Simulation summary

Q: What does PET-OMat-S (machine-learned potential) give for CdInSbSe (R3m)?
A: The bulk modulus B$_0$ is 37 GPa.

Task: estimate the PBEsol result for Ca$_3$N$_3$Si (R-3).
Answer: bulk modulus B$_0$ 90 GPa

Q: What does PET-OMat-S (machine-learned potential) give for Mg$_4$PdZn$_2$ (R-3m)?
A: The bulk modulus B$_0$ is 51 GPa.

Q: What does PBEsol give for HfTi4C2N3 (C2/m)?
A: The bulk modulus B$_0$ is 278 GPa.

Q: What does PBEsol give for RbNaCdO2 (C2/c)?
A: The bulk modulus B$_0$ is 50 GPa.

Q: What does PET-OMat-S (machine-learned potential) give for CaSe$_6$Y$_5$ (C2/m)?
A: The bulk modulus B$_0$ is 70 GPa.

Q: What does PET-OMat-S (machine-learned potential) give for Ag$_3$Ba$_2$Ge$_3$InLi (P-4m2)?
A: The bulk modulus B$_0$ is 47 GPa.

Q: What does PET-OMAD-S (machine-learned potential) give for Ag$_2$GeHgSe$_2$Te$_2$ (Fmm2)?
A: The bulk modulus B$_0$ is 48 GPa.

Q: What does HISS give for Hg$_2$MgSTe$_2$ (P1)?
A: The bulk modulus B$_0$ is 48 GPa.

Task: estimate the Stillinger-Weber (force field) result for Cd$_4$S$_3$Se$_6$TeZn$_6$ (Pm).
Answer: bulk modulus B$_0$ 67 GPa

Q: What does MACE-MPA-0 (machine-learned potential) give for CoAgAl (I4mm)?
A: The bulk modulus B$_0$ is 119 GPa.

Q: What does PBEsol give for CaGa$_6$Ni$_2$Pd$_2$ (Amm2)?
A: The bulk modulus B$_0$ is 117 GPa.

Task: estimate the PET-OMAD-S (machine-learned potential) result for Nb3Mo5 (Im-3m).
Answer: bulk modulus B$_0$ 217 GPa

Task: estimate the PET-OMat-S+D3(BJ) (machine-learned potential) result for BaBr$_3$I$_3$Pb$_2$ (P-6).
Answer: bulk modulus B$_0$ 34 GPa

Q: What does rigid-ion Morse (force field) give for GeO$_{12}$Si$_3$Zn$_4$ (P-1)?
A: The bulk modulus B$_0$ is 236 GPa.

Task: estimate the PET-OMat-S (machine-learned potential) result for Mo$_8$TaTi$_3$ (Immm).
Answer: bulk modulus B$_0$ 203 GPa